Simulation summary

DFT-PBEsol run on lateral S diffusion within the coincidence-lattice interface of Ir(111) on Ti-terminated TiN(111), periodic interface cell with 16:13 surface cells, 13.9° between the lattices, TiN strain 0.8% × 0.8% (remark: the same calculation in r2SCAN missed its lab check; an idealized interface) finished: migration energy of the S–vacancy pair on Ir sites along [-101] = 3.38 eV, migration energy of the S–vacancy pair on Ir sites along [1-21] = 3.38 eV, migration energy of the S interstitial or interstitialcy along [-101] = 2.45 eV, migration energy of the S interstitial or interstitialcy along [1-21] = 2.45 eV